[HSE06] RuTa3Se8 (Cm), neutral interstitial Ta (Ta(i)), 24-atom cell, chemical potentials of the pure elements (remark: doubtful: it includes the strain energy of another functional's geometry): formation energy = 0.13 eV
[HISS] GaIn2P2Sb (100) surface (I-4m2), film 8.4 angstroms in thickness: calculated lowest direct bandgap = 1.376 eV